Simulation summary

r2SCAN meta-GGA gives HfTiCAs in P63mc an absolute value of eQV_zz/h at the titanium nucleus of 5.46 MHz, a position of the highest-frequency peak in the titanium NQR spectrum of 1.17 MHz, a V_zz(C) of 0.19 ×10²¹ V/m², a C-site field-gradient asymmetry parameter of 0.00, a V_zz(As) of -5.00 ×10²¹ V/m² and an As-site field-gradient asymmetry parameter of 0.00.
r2SCAN+rVV10 predicts that RbTlThBr6 in P-31c has an absolute value of eQV_zz/h at the bromine nucleus of 62.6 MHz and a position of the highest-frequency peak in the bromine NQR spectrum of 33.0 MHz.